Simulation summary

formula & space group & functional & bulk modulus [GPa] \\
\hline
Ca$_8$Sb$_4$OH$_2$ & I4/mmm, no. 139 & MACE-MPA-0 (machine-learned potential) & 44 \\